Calculated properties

[PBE] scandium hydride Sc2H [Pmc21, no. 26]: density = 2.93 g/cm3, E_compound − E_competing phases = 9 meV/atom, cohesive energy = 3.83 eV atom⁻¹, electronic density of states at the Fermi level N(EF) = 0.82 per eV per atom